[r²SCAN] CuAu-I ordered InGaAs2 [P-4m2], interstitial bromine (Br_i), atomically ordered alloy, minimum-energy site along the migration pathway (remark: not checked against measurements): lowest principal value of the elastic dipole (positive if it expands the crystal) (charge -1, Fermi level at the valence band top) = -0.1 eV, middle principal value of the elastic dipole (positive if it expands the crystal) (charge -1, Fermi level at the valence band top) = 9.0 eV, highest principal value of the elastic dipole (positive if it expands the crystal) (charge -1, Fermi level at the valence band top) = 23.3 eV
[r²SCAN molecular dynamics] bare TiN(100) modified by 3:1 F-for-N replacement (1.4/nm²), recoil ejection of F from the surface, F sitting 2.01 Å below the top atom, 5-fold coordinated to substrate Ti, kicked straight out along the normal, lateral cell area 0.71 nm², 0 K (remark: not checked against measurements; the fragment may still share charge with the slab where its flight was stopped): threshold recoil energy = 9.85 eV, ratio of the threshold recoil energy to the frozen-atom removal energy = 1.69
[r²SCAN-D4/SMD//B3LYP-D4] aqueous cleavage of the Si-N bond of Si(SiH3)(NH2)2-NHSiH3 (a cluster model of silicon-rich nitride) by HF with H3O⁺, 3 additional explicit solvent waters, etchant standard state 1 mol/L, etchant pieces together from the start, second alternative route, associative (remark: this method missed its lab check; rough, as a constrained structure stands in for a saddle; ωB97M-V's Si-N barriers are far below those from measured etch rates): Gibbs energy barrier at 25 °C (largest rise from the reactants or any minimum reached first) = 40.9 kJ/mol
[HISS] alpha-aluminium oxide [R-3c], complex of a hafnium dopant on an aluminum site and interstitial hydrogen (Hf_Al–H_i), total magnetic moment 1 μB for q = -1 and 0 μB for q = -2, metastable configuration at q = -1: mass-weighted displacement ΔQ between the charge states (-1/-2) = 4.34 amu^½ Å, largest displacement of an atom between the charge states (-1/-2) = 0.66 Å
[GGA-PBEsol] Ni3Al (trinickel aluminide) [Pm-3m], anti-site disordering, Bragg–Williams order parameter 0.49, with 1 for perfect order and 0 for complete disorder, initialized ferromagnetically: shortest distance from Al to the nearest Al = 2.52 Å, shortest distance from Al to the nearest Ni = 2.32 Å, shortest distance from Ni to the nearest Ni = 2.39 Å
[optB88-vdW//rev-vdW-DF2] 2 AlH(CH3)2 + RuO4 → RuAl2 + 4 CO + 7 H2 (RuAl2 solid, all other species gaseous) (remark: this method missed its lab check, putting depositions too far uphill): electronic reaction energy = -0.89 eV, reaction free energy with each gas at 1 bar (200 °C) = -6.36 eV, reaction free energy with each gas at 1 bar (300 °C) = -7.28 eV, reaction free energy with each gas at 1 bar (400 °C) = -8.20 eV
[r²SCAN] Al at the Σ3 (112)[1-10] symmetric tilt grain boundary in bcc W, one solute atom per 0.74 nm² (remark: this method missed its lab check): segregation energy from a substitutional site in bulk W (negative if bound) (most stable site) = -0.19 eV
[ωB97M-V/SMD//B3LYP-D4] H3PO4-assisted hydrolysis of the Si–N bond in the silicon nitride cluster model SiF3-NHSi(OH)3 in aqueous solution, 3 additional explicit water molecules, 1 M etchant, associative mechanism (remark: this method missed its lab check): Gibbs energy of the third intermediate relative to the separated reactants (adduct, 25 °C) = -38.1 kJ/mol, Gibbs energy of the fourth intermediate relative to the separated reactants (adduct, 25 °C) = -23.5 kJ/mol, Gibbs energy of the fifth intermediate relative to the separated reactants (adduct, 25 °C) = 23.0 kJ/mol, Gibbs energy of the sixth transition state relative to the separated reactants (Si-O breaks, 25 °C) = 25.0 kJ/mol, Gibbs energy of the sixth intermediate relative to the separated reactants (adduct, 25 °C) = -12.0 kJ/mol, Gibbs energy of the seventh transition state relative to the separated reactants (Si-N breaks, 25 °C) = -2.6 kJ/mol